Dicarbonyl(cyclopentadienyl)(ethyl)ruthenium adsorbed on a full inhibitor layer of (dimethylamino)trimethylsilane (bound by SiMe3(NMe2) + H* → SiC3H9* + C2H7N; 2.8 per nm²), less one molecule per cell, on a-SiO2 with an OH site density of 4.1 sites/nm² (surface cell area 1.45 nm², p = 10 Pa) was studied in transition-state theory on rev-vdW-DF2//r²SCAN+rVV10 (remark: not checked against measurements; one patch of a glass that a learned potential made; the slab has a lower form; with estimated vibrations), where its base-10 logarithm of the equilibrium fractional coverage of the intact adsorbate at 250 °C, without reactions equals -8.4. Bis(acetylacetonato)dioxomolybdenum adsorbed on a full inhibitor layer of acetic acid (bound by AcOH + NH2* → C2H3O2* + NH3; 4.3 per nm²) on amorphous Si3N4 with 4.3 NH2 and 4.3 NH per nm² (1.16 nm² cell, gas at 10 Pa) was studied in transition-state theory on rev-vdW-DF2//r²SCAN+rVV10 (remark: not checked against measurements; one patch of a glass that a learned potential made; the slab has a lower form; with estimated vibrations), where its base-10 logarithm of the equilibrium fractional coverage of the intact adsorbate at 250 °C, without reactions equals -7.2.